Calculated properties

With HSE06, we obtain for the N_O defect in amorphous InGaZnO$_4$ with a low mass density of 5.24 g cm⁻³ (original O-site coordination: Ga, Zn and In at 1.82, 1.90 and 2.11 Å, respectively) (remark: a learned potential made the glass; not checked against measurements, and a related check on crystals missed; the RPA puts such levels lower in energy; one site in one model; includes a lasting rearrangement of the glass) a (+/−) CTL below the CBM of 1.23 eV.